Calculated properties

1. ScNb3Fe3CoAl16 [P4mm, tetragonal]: r2SCAN (remark: the magnetic order is undecided) magnetic moment 0.22 μB per atom
2. MgInZrN3 [Pmma]: r2SCAN magnetic moment 0.00 μB per atom
3. ScAlNb2Te6 [R-3m, rhombohedral]: r²SCAN+rVV10 magnetic moment 0.00 μB per atom
4. TiIrO4 [Cmmm, orthorhombic]: r2SCAN magnetic moment 0.00 μB per atom
5. BaCoGaN2 [P-1, triclinic]: r2SCAN magnetic moment 0.00 μB per atom
6. InGaSe [C2/m, monoclinic]: r²SCAN+rVV10 magnetic moment 0.00 μB per atom
7. ordered Zr2.5Ti0.5N [Pmn21, orthorhombic]: r2SCAN magnetic moment 0.00 μB per atom
8. Cd2BeO3 [Pmc21, orthorhombic]: r2SCAN magnetic moment 0.00 μB per atom
9. NdCr2Fe2Al8 [Fmmm, orthorhombic]: r2SCAN (remark: 4f moments left out) magnetic moment 0.32 μB per atom
10. ZrTi2Fe2Rh3Sn3 [P3m1, trigonal]: r2SCAN magnetic moment 0.00 μB per atom
11. Lu6CdSnO12 [R3, rhombohedral]: r2SCAN magnetic moment 0.00 μB per atom
12. Cs3RbPb2Sn2 [C2, monoclinic]: r²SCAN+rVV10 magnetic moment 0.00 μB per atom
13. LaMnAlO4 [P3, trigonal]: r²SCAN+U magnetic moment 0.14 μB per atom
14. ZnGaMoO4 [R3m]: r²SCAN+U magnetic moment 0.00 μB per atom
15. FeSc3O6 [C2, monoclinic]: r²SCAN+U magnetic moment 0.00 μB per atom
16. Zn4SnO5 [R-3m, rhombohedral]: r²SCAN+rVV10 (remark: the magnetic order is undecided) magnetic moment 0.00 μB per atom
17. CS2 [P42/nmc, tetragonal]: vdW-DF-cx magnetic moment 0.00 μB per atom
18. RuIr3O8 [Immm, orthorhombic]: r2SCAN magnetic moment 0.04 μB per atom
19. TlTeF5 [Pnma]: r²SCAN+rVV10 magnetic moment 0.00 μB per atom
20. SrCaLu2O5 [Pbam, orthorhombic]: r2SCAN magnetic moment 0.00 μB per atom
21. Ti4Nb2Mn6In [R-3m, rhombohedral]: r2SCAN magnetic moment 0.17 μB per atom
22. Sr5Ru3 [Pmmm]: r2SCAN magnetic moment 0.00 μB per atom
23. RuB3 [Pmm2, orthorhombic]: r2SCAN magnetic moment 0.00 μB per atom
24. NiIn4C2 [P-3, trigonal]: r²SCAN+rVV10 magnetic moment 0.00 μB per atom
25. Cs4Au4InBi [I-4]: HSEsol magnetic moment 0.00 μB per atom
26. BiCuInSe4 [C2/m, monoclinic]: r²SCAN+rVV10 magnetic moment 0.00 μB per atom
27. Mg5P2Te2 [P-4m2, tetragonal]: r²SCAN+rVV10 magnetic moment 0.00 μB per atom
28. Nb3V2Ge [Cmmm, orthorhombic]: r2SCAN magnetic moment 0.00 μB per atom
29. BaFe2TiO6 [Cm]: r²SCAN+U magnetic moment 0.25 μB per atom
30. FeInHf2O6 [P21/c]: r²SCAN+U magnetic moment 0.00 μB per atom
31. NdVSbO [P4/nmm]: r2SCAN (remark: 4f moments left out) magnetic moment 0.00 μB per atom
32. DyAl2PBr6 [Cmcm, orthorhombic]: r²SCAN+rVV10 (remark: 4f moments left out) magnetic moment 0.00 μB per atom